First-principles data

[PET-MAD-S 1.6 (machine-learned potential)] Ag3BiGa2Se6 (space group I-4): ΔH_f = -0.4 eV/atom
[DFT (PBEsol)] L12 PdCu3 (space group Pm-3m), -1.5% [110] uniaxial strain: calculated energy gap = 0.0 eV [lab value: unstrained PdCu3 (Fm-3m): band gap 0 eV (a metal, no gap)]